Computed values

Crystal  Space group  System  Theory  Result
dirubidium sulfide  Fm-3m  fixed K2S cell  LDA  shear modulus (Hill average) 5.29 GPa; Young's modulus (Hill average) 15.21 GPa; elastic constant C11 52.21 GPa; elastic constant C12 33.54 GPa; elastic constant C44 3.55 GPa
In3SbPAs  P3m1  -  PET-OMAD-S+D3(BJ) (machine-learned potential)  shear modulus (Hill average) 21.87 GPa; Young's modulus (Hill average) 57.96 GPa; elastic constant C11 87.45 GPa; elastic constant C12 38.86 GPa; elastic constant C13 35.39 GPa; elastic constant C33 103.5 GPa